According to r²SCAN, Sr18Al17SnSi36 (R3m) has a DOS within ~0.4 eV of E_F of 0.172 states/eV per atom.